Calculated properties

Within PBEsol on HSE06 geometries, Ga-site In neighboring Ga-site Fe (InGa–FeGa) in alpha-GaN (charge +1, spin 2, about Cs symmetry, nucleus: Ga with 4 N at 1.94 to 1.98 Å, 3.17 Å from the atom with the most spin, mean of 2 alike) (remark: the isotropic part lacks core polarization) is found to have an isotropic ⁶⁹Ga hyperfine coupling a of 13.3 MHz and an axial ⁶⁹Ga hyperfine coupling b (A∥ = a + 2b) of 1.38 MHz.